Calculated properties

Si(100)-(2×1):Cl with one Cl per dimer atom, etch step (*Si)2SnCl2 + HCl(g) → (*Si)SnCl3 + *SiH (HCl breaking the Sn-Si back bond; once the site has reacted with 1 Cl2; Sn in place of the reacting Si atom), simulation cell of 1.18 nm²
functional: HSE06-D3(BJ)//r²SCAN+rVV10
remark: includes the strain of a crowded layer; its k-points omit Γ, so the gap may be too wide
computed energy gap Eg of the thin slab with its surface states prior to the reaction: 1.77 eV
vacuum-referenced highest occupied eigenvalue of the slab prior to the step: -6.50 eV
lowest unoccupied level of the slab relative to the vacuum level before reaction: -4.73 eV
computed thin-slab energy gap with the products still on the surface, taking surface states into account: 1.89 eV

bare Ti(0001), ordered monolayer of the amine C4H11N (R-NH2 → RNH2*, R = butyl), 3.85 molecules per nm², 2 per cell
functional: rev-vdW-DF2
remark: not checked against measurements; r2SCAN+rVV10's magnetism here may be an artefact
work function of the bare surface: 4.58 eV

ζ-niobium pentoxide, Sr(Nb)
functional: DFT-HSE06
remark: a charge may not be stable
emission bandwidth at 300 K for electron capture by a center of charge 0: 0.82 eV

clean surface of Al2O3 in the amorphous phase, reacted HBr (split into Br (on Al) and H (on O)), adsorption density 0.90 nm⁻²
functional: r²SCAN on r²SCAN+rVV10 geometries
remark: one small patch, and a learned potential made the glass; other products may be lower
vacuum level (VL) shift due to the adsorbate, referenced to the adsorbate-free surface: 0.22 eV

an S vacancy with added NH near the interface of amorphous HfO2 on monolayer WS2, 1.5 Å into the monolayer WS2 from interface 1
functional: HSE06+D3(BJ)
remark: one site in one model; the passivant doesn't stay bonded at the defect
spin-only total magnetic moment of the supercell, charge state 0: 0.00 μ_B

amorphous In-Ga-Zn oxide (In:Ga:Zn = 1:2:1), Ga atom (bonded to 5 O at 1.82 to 2.28 Å), defect-free, quenched sample 6
functional: LAK on r²SCAN geometries
remark: such values missed their lab check; a learned potential made the glass; the sign means little, as η is near 1
C_Q(⁷¹Ga): 26.3 MHz

an N vacancy near the interface of pseudomorphic Al0.5Ga0.5N on GaN(0001), 1.0 Å into the Al0.5Ga0.5N from interface 1, the Ga face, (0001), of GaN against Al0.5Ga0.5N, total charge +2, reaction: H in the N vacancy → the vacancy + H on a nearby anion
functional: HISS
remark: one path at one site in one model; the products have a lower arrangement; not checked against measurements
ETS − EFS: 0.96 eV
reaction energy, ΔE: 1.67 eV

ditantalum nitride [P-31m], Ca diffusion via vacancies, Ta-site substitutional–vacancy pair, vacancy also on the Ta site
functional: PBEsol on r²SCAN geometries
remark: not checked against measurements
impurity–vacancy binding energy (positive if attractive): 0.27 eV

baddeleyite-type hafnium oxide, Ba(Hf)–Sn(Hf) center, charge -1, spin 1/2, about C1 symmetry, nucleus: Ba with 8 O at 2.38 to 3.21 Å, part of the defect, 4.43 Å from the atom with the most spin
functional: DFT-HSE06
remark: the isotropic part lacks core polarization
isotropic ¹³⁷Ba hyperfine coupling a: 79.2 MHz
anisotropic ¹³⁷Ba hyperfine parameter b (A∥ = a + 2b): 24.1 MHz

amorphous In-Ga-Zn-O (In:Ga:Zn = 3:2:1), O atom (bonded to 3 In and 1 Ga; 3.37 Å from the defect) at interstitial H (charge -1; as a hydroxyl; nearest metals In at 2.6 Å, In at 2.6 Å, Ga at 2.7 Å, In at 2.7 Å and Ga at 3.0 Å)
functional: HSE06 on r²SCAN geometries
remark: such values missed their lab check; a learned potential made the glass; it may ionize in a larger cell; metals trap two of the electrons, and in HSE06 such forms are almost never as stable as charge +1
C_Q(¹⁷O): -1.27 MHz

Ni/Rh(111) (single adatom, 1.5% biaxial tensile strain)
functional: transition-state theory on RPBE with PBEsol's prefactor
remark: not checked against measurements; only a scale, as the barrier is under 3 kT
adatom hop rate per path along the easy diffusion direction at 400 °C: 2e+11 s⁻¹

C [Fd-3m], As on C's site next to interstitial C, charge +2, spin 1/2, about Cs symmetry, nucleus: C with 3 C at 1.52 to 1.53 Å and 1 As at 1.81 Å, 4.11 Å from the atom with the most spin
functional: PBEsol on HSE06 geometries
isotropic ¹³C hyperfine coupling constant: 19.9 MHz
¹³C anisotropic hyperfine parameter b (A∥ = a + 2b): 5.02 MHz
Voronoi spin population of the atom: 0.039 electrons